Calculated properties

Ba₁₁Nb₆S₂₈ (P1, no. 1) was studied in r2SCAN+rVV10, where its shortest S–S distance equals 2.09 angstrom, its first-neighbor distance r(Nb–S) equals 2.24 angstrom and its first-neighbor distance r(Ba–S) equals 3.05 angstrom.